1. In₃PtPd₂Ti₃ (space group #189): r2SCAN+SOC net magnetic moment μ 0.2 μ_B/atom
2. Co₂Fe₇WVTi (space group #8): DFT (r2SCAN) (remark: doubtful) net magnetic moment μ 1.1 μ_B/atom
3. VS₂ (space group #64), 2D slab, 1 layer: rev-vdW-DF2+SOC net magnetic moment μ 0.3 μ_B/atom
4. NiPt₂Fe (100) (space group #119), 3.7 Å film: HISS net magnetic moment μ 1.4 μ_B/atom
5. Cs2OsCl5Br (space group I4mm), (100) surface, 7.3 Å film: hybrid DFT (HSE06) net magnetic moment μ 0.2 μ_B/atom
6. Al₂MnGe, (001)-cut slab, about 8 Å thick (on the ordered crystal's own axes), with Ga for the outermost Al: BEEF-vdW net magnetic moment μ 0.6 μ_B/atom
7. NiPdCoFe (110) (space group #99), 5.4 Å film: DFT (r2SCAN) net magnetic moment μ 1.5 μ_B/atom
8. FeMn (112̄0) (space group #187), 6.1 Å film: N12 (remark: doubtful) net magnetic moment μ 0.7 μ_B/atom
9. HgIrCl6 (space group C2), sheet, 2 layers: rev-vdW-DF2 net magnetic moment μ 0.1 μ_B/atom
10. IrCu, (110) film, about 8 Å thick ({110} on the underlying tetragonal axes), with Ni for the outermost Cu: DFT (r2SCAN) net magnetic moment μ 0.4 μ_B/atom
11. Co₆PdFe₂ (space group #12): DFT (r2SCAN) net magnetic moment μ 1.9 μ_B/atom
12. RhNiCu4 (space group P4/mmm), (110) surface, 3.6 Å film: DFT (LDA) net magnetic moment μ 0.1 μ_B/atom